Calculated properties

Crystal; Theory; Remark; Rate per path of exchange with a surface atom (25 °C) [s⁻¹]; Rate per path of exchange with a surface atom (100 °C) [s⁻¹]; Rate per path of exchange with a surface atom (250 °C) [s⁻¹]; Rate per path of exchange with a surface atom (400 °C) [s⁻¹]
Os/Pt(100) (single adatom); transition-state theory on RPBE with r2SCAN+rVV10's prefactor; "the same calculation in r2SCAN+rVV10 missed its lab check on barriers; the adatom is metastable, as it's lower once it enters or rearranges the surface; the prefactor is assumed, and may be tenfold off; only a scale, as the barrier is under 3 kT"; 2.1e+11; 3.5e+11; 6.2e+11; 8.6e+11